(Sc, Ta)-codoped t-HfO₂ (P42/nmc) with dopants on 12.5% and 12.5% of cation sites, respectively (stress-free, one quasi-random Hf24Sc4Ta4O64 cell) was studied in r2SCAN+rVV10 (remark: the tetragonal cell is distorted, and is tetragonal only on average), where its effective coordination number of O equals 3.2 and its mean bond length of O equals 2.112 Å.